First-principles data

cubic HoB12 (space group Fm-3m, cubic) by r²SCAN => energy below which phonons contribute half of the electrical resistivity at 77 K 16 meV
YPd5As (space group P4/mmm) by r²SCAN => energy below which phonons contribute half of the electrical resistivity at 77 K 12 meV
orthorhombic Ti4N3 (space group Cmmm, orthorhombic) by r²SCAN => energy below which phonons contribute half of the electrical resistivity at 77 K 27 meV
orthorhombic LaPdCuAl5 (space group Imm2, orthorhombic) by r²SCAN => energy below which phonons contribute half of the electrical resistivity at 77 K 13 meV
tetragonal ZrGeSb (space group P4/nmm, tetragonal) by r²SCAN => energy below which phonons contribute half of the electrical resistivity at 77 K 15 meV
hexagonal CaRh3B2 (space group P6/mmm, hexagonal) by r²SCAN => energy below which phonons contribute half of the electrical resistivity at 77 K 16 meV
SmPdZn (space group P-62m) by r²SCAN => energy below which phonons contribute half of the electrical resistivity at 77 K 9.8 meV
CaNi3Ga2 (space group P6/mmm) by r²SCAN => energy below which phonons contribute half of the electrical resistivity at 77 K 12 meV
tetragonal HoB2C2 (space group P4/mbm, tetragonal) by r²SCAN => energy below which phonons contribute half of the electrical resistivity at 77 K 14 meV
Sc4RhGa12 (space group Im-3m) by r²SCAN => energy below which phonons contribute half of the electrical resistivity at 77 K 15 meV
orthorhombic Mo2RhPt (space group Pmm2, orthorhombic) by r²SCAN => energy below which phonons contribute half of the electrical resistivity at 77 K 20 meV
Sr2Pb3 (space group P4/mbm) by PBEsol + spin-orbit coupling => energy below which phonons contribute half of the electrical resistivity at 77 K 4.5 meV
trigonal Ti3TaAl2C2 (space group P3m1, trigonal) by PBEsol + spin-orbit coupling => energy below which phonons contribute half of the electrical resistivity at 77 K 22 meV
TaGa2Al (space group I-4m2) by PBEsol + spin-orbit coupling => energy below which phonons contribute half of the electrical resistivity at 77 K 16 meV
orthorhombic TiGe (space group Cmcm, orthorhombic) by r²SCAN => energy below which phonons contribute half of the electrical resistivity at 77 K 16 meV
tetragonal Sc2MgGa2 (space group P4/mbm, tetragonal) by r²SCAN => energy below which phonons contribute half of the electrical resistivity at 77 K 16 meV
hexagonal YPtP (space group P-6m2, hexagonal) by r²SCAN => energy below which phonons contribute half of the electrical resistivity at 77 K 13 meV
Hf2V3Ir (space group R-3m) by r²SCAN => energy below which phonons contribute half of the electrical resistivity at 77 K 17 meV
Sc3Sb2Te (space group Immm) by r²SCAN => energy below which phonons contribute half of the electrical resistivity at 77 K 20 meV
hexagonal TiOsP (space group P-62m, hexagonal) by PBEsol + spin-orbit coupling => energy below which phonons contribute half of the electrical resistivity at 77 K 8.6 meV
orthorhombic Ti3SiO (space group Cmcm, orthorhombic) by r²SCAN => energy below which phonons contribute half of the electrical resistivity at 77 K 23 meV
tetragonal Sc2Ir5P2 (space group P4/mmm, tetragonal) by r²SCAN => energy below which phonons contribute half of the electrical resistivity at 77 K 15 meV
tetragonal LaAu3In4 (space group P4/mmm, tetragonal) by PBEsol + spin-orbit coupling => energy below which phonons contribute half of the electrical resistivity at 77 K 7.0 meV
orthorhombic Mg2Ru5B4 (space group Pbam, orthorhombic) by PBEsol => energy below which phonons contribute half of the electrical resistivity at 77 K 18 meV
cubic LuIr2 (space group Fd-3m, cubic) by r²SCAN => energy below which phonons contribute half of the electrical resistivity at 77 K 10 meV
cubic SrBi3 (space group Pm-3m, cubic) by PBEsol + spin-orbit coupling => energy below which phonons contribute half of the electrical resistivity at 77 K 5.3 meV
Ta3Ga2 (space group P4/mbm) by PBEsol + spin-orbit coupling => energy below which phonons contribute half of the electrical resistivity at 77 K 13 meV
hexagonal Y3NiAl3Ge2 (space group P-62m, hexagonal) by r²SCAN => energy below which phonons contribute half of the electrical resistivity at 77 K 17 meV
orthorhombic Ba4PtGa3 (space group Pmm2, orthorhombic) by PBEsol + spin-orbit coupling => energy below which phonons contribute half of the electrical resistivity at 77 K 6.4 meV
cubic TiAl3 by r²SCAN => energy below which phonons contribute half of the electrical resistivity at 77 K 24 meV
orthorhombic Lu3BC3 (space group Cmcm, orthorhombic) by r²SCAN => energy below which phonons contribute half of the electrical resistivity at 77 K 14 meV
BaPd2In3 (space group Cmcm) by r²SCAN => energy below which phonons contribute half of the electrical resistivity at 77 K 8.4 meV